Computed values

TbPtAs in F4̄3m, #216 was studied in DFT-PBEsol, where its density ρ equals 11.16 g/cm³, its average nearest-neighbor distance ⟨d_NN⟩ equals 2.747 Å, its lattice parameter a equals 6.343 Å and its mean As-site bond distance (CN = 4) equals 2.747 Å. Measurements on V (bc cubic, Im-3m) find a density of 6 g/cm³ (293 K). Within DFT-r2SCAN, V in Pm-3n is found to have a density ρ of 6.238 g/cm³, an average nearest-neighbor distance ⟨d_NN⟩ of 2.455 Å, a lattice parameter a of 4.769 Å and a d_avg (V site to first-shell neighbours) of 2.748 Å. Within DFT-r2SCAN, Sc2NbMo3 in R-3m is found to have a density ρ of 6.984 g/cm³, an average nearest-neighbor distance ⟨d_NN⟩ of 2.848 Å, a lattice parameter a of 5.371 Å, a lattice parameter c of 13.44 Å and a mean Sc-site bond distance (CN = 16) of 3.207 Å. LiCoF₄ in Cmmm, #65 was studied in DFT-PBEsol (remark: not the ground state), where its density ρ equals 3.733 g/cm³, its average nearest-neighbor distance ⟨d_NN⟩ equals 1.907 Å, its lattice parameter a equals 6.311 Å, its b equals 6.550 Å, its lattice parameter c equals 3.053 Å and its mean Li-site bond distance (CN = 6) equals 2.022 Å. Sr₃Sc₂ZrO₉ in P3̄m1, #164 was studied in DFT-r2SCAN, where its density ρ equals 4.627 g/cm³, its average nearest-neighbor distance ⟨d_NN⟩ equals 2.225 Å, its lattice parameter a equals 5.832 Å, its lattice parameter c equals 7.163 Å and its mean Zr-site bond distance (CN = 6) equals 2.064 Å. CuP₂MoSe₆ in C2, #5 was studied in r2SCAN+rVV10, where its density ρ equals 5.063 g/cm³, its average nearest-neighbor distance ⟨d_NN⟩ equals 2.276 Å, its lattice parameter a equals 6.257 Å, its b equals 10.92 Å, its lattice parameter c equals 6.968 Å and its β (conventional cell) equals 106.7 deg. When Br (solid, Cmce) is measured, the density is 4.1 g/cm³ (solidified). elemental bromine in Immm, #71 was studied in rVV10, where its density ρ equals 4.433 g/cm³, its average nearest-neighbor distance ⟨d_NN⟩ equals 2.685 Å, its lattice parameter a equals 2.685 Å, its b equals 3.221 Å, its lattice parameter c equals 6.922 Å and its shortest Br–X distance (X any atom) equals 2.685 Å. Fe₄Pt₃Ni in Pmmm, #47 was studied in DFT-r2SCAN, where its density ρ equals 13.56 g/cm³, its average nearest-neighbor distance ⟨d_NN⟩ equals 2.602 Å, its lattice parameter a equals 3.703 Å, its b equals 3.788 Å, its lattice parameter c equals 7.568 Å and its mean Ni-site bond distance (CN = 12) equals 2.617 Å. Within DFT-PBEsol, Mn₄Al in I4/m, #87 is found to have a density ρ of 7.566 g/cm³, an average nearest-neighbor distance ⟨d_NN⟩ of 2.387 Å, a lattice parameter a of 6.257 Å, a lattice parameter c of 2.767 Å and a mean Mn-site bond distance (CN = 12) of 2.524 Å. Within DFT-r2SCAN, NiAg₃Al₃ in R3m, #160 is found to have a density ρ of 7.089 g/cm³, an average nearest-neighbor distance ⟨d_NN⟩ of 2.661 Å, a lattice parameter a of 2.861 Å, a lattice parameter c of 45.91 Å and a mean Ni-site bond distance (CN = 12) of 2.712 Å. CdHg₃S₄ in P4̄3m, #215 was studied in DFT-HSE06, where its density ρ equals 6.765 g/cm³, its average nearest-neighbor distance ⟨d_NN⟩ equals 2.555 Å, its lattice parameter a equals 5.913 Å and its mean Cd-site bond distance (CN = 4) equals 2.550 Å. Sn₃SSeTe in C2, #5 (C2 ordered phase, 71% dissimilar pairs) was studied in DFT-r2SCAN, where its density ρ equals 5.686 g/cm³, its average nearest-neighbor distance ⟨d_NN⟩ equals 2.812 Å, its lattice parameter a equals 7.396 Å, its b equals 13.44 Å, its lattice parameter c equals 7.475 Å and its β (conventional cell) equals 110.8 deg. Within DFT-r2SCAN, Ti3Pd4Si4 in Immm is found to have a density ρ of 6.872 g/cm³, an average nearest-neighbor distance ⟨d_NN⟩ of 2.451 Å, a lattice parameter a of 3.854 Å, a b of 6.752 Å, a lattice parameter c of 12.66 Å and a d_avg (Ti site to first-shell neighbours) of 2.846 Å. Within DFT-r2SCAN, Cu2HgGeSe2Te2 in C2 is found to have a density ρ of 6.510 g/cm³, an average nearest-neighbor distance ⟨d_NN⟩ of 2.494 Å, a lattice parameter a of 8.464 Å, a b of 11.56 Å, a lattice parameter c of 8.484 Å and a β (conventional cell) of 90.25 deg. In experiments on SnO2 (P42/mnm), the density is 6.992 g/cm³ (cassiterite, X-ray density) and a = 4.737, c = 3.186 Å (rutile, 298 K). Within DFT-r2SCAN, rutile tin(IV) oxide in P4₂/mnm, #136 is found to have a density ρ of 6.869 g/cm³, an average nearest-neighbor distance ⟨d_NN⟩ of 2.062 Å, a lattice parameter a of 4.766 Å, a lattice parameter c of 3.208 Å and a shortest Sn–X distance (X any atom) of 2.062 Å. ZrNiSb in Cmcm, #63 was studied in r2SCAN+D3(BJ), where its density ρ equals 7.355 g/cm³, its average nearest-neighbor distance ⟨d_NN⟩ equals 2.570 Å, its lattice parameter a equals 3.191 Å, its b equals 18.95 Å, its lattice parameter c equals 4.057 Å and its d_avg (Sb site to first-shell neighbours) equals 2.603 Å. ZrMnPd6 in P4/mmm was studied in DFT-PBEsol, where its density ρ equals 10.86 g/cm³, its average nearest-neighbor distance ⟨d_NN⟩ equals 2.748 Å, its lattice parameter a equals 3.921 Å, its lattice parameter c equals 7.808 Å and its mean Zr-site bond distance (CN = 12) equals 2.786 Å. CdFeRh₄Al₂ in P4/mmm, #123 was studied in DFT-r2SCAN, where its density ρ equals 9.379 g/cm³, its average nearest-neighbor distance ⟨d_NN⟩ equals 2.608 Å, its lattice parameter a equals 4.277 Å, its lattice parameter c equals 6.135 Å and its mean Cd-site bond distance (CN = 8) equals 2.681 Å. ErZrBi in P4/nmm was studied in DFT-PBEsol, where its density ρ equals 9.800 g/cm³, its average nearest-neighbor distance ⟨d_NN⟩ equals 3.128 Å, its lattice parameter a equals 4.409 Å, its lattice parameter c equals 8.150 Å and its mean Er-site bond distance (CN = 5) equals 3.176 Å. Within r2SCAN+D3(BJ), Nb₃TeCl₇ in P3m1, #156 is found to have a density ρ of 4.024 g/cm³, an average nearest-neighbor distance ⟨d_NN⟩ of 2.497 Å, a lattice parameter a of 6.876 Å, a lattice parameter c of 6.596 Å and a d_avg (Cl site to first-shell neighbours) of 2.514 Å. Within rev-vdW-DF2, PAt₃ in R3̄, #148 is found to have a density ρ of 7.304 g/cm³, an average nearest-neighbor distance ⟨d_NN⟩ of 2.768 Å, a lattice parameter a of 7.179 Å, a lattice parameter c of 20.20 Å and a mean P-site bond distance (CN = 6) of 2.917 Å. Within r2SCAN+D3(BJ), Zr₂WReS₈ in Pmm2, #25 is found to have a density ρ of 5.651 g/cm³, an average nearest-neighbor distance ⟨d_NN⟩ of 2.432 Å, a lattice parameter a of 3.310 Å, a b of 12.27 Å, a lattice parameter c of 5.855 Å and a mean Re-site bond distance (CN = 6) of 2.406 Å. Within DFT-r2SCAN, BaCaMnZn2As2O2 in I4mm is found to have a density ρ of 5.576 g/cm³, an average nearest-neighbor distance ⟨d_NN⟩ of 2.413 Å, a lattice parameter a of 4.135 Å, a lattice parameter c of 18.98 Å and a mean Ca-site bond distance (CN = 4) of 2.485 Å. When YBr3 (FeCl3 type, R-3) is measured, the density is 3.95 g/cm³. Within DFT-PBEsol, yttrium tribromide in P6₃/m, #176 is found to have a density ρ of 4.690 g/cm³, an average nearest-neighbor distance ⟨d_NN⟩ of 2.848 Å, a lattice parameter a of 8.303 Å, a lattice parameter c of 3.898 Å and a mean Y-site bond distance (CN = 9) of 3.032 Å.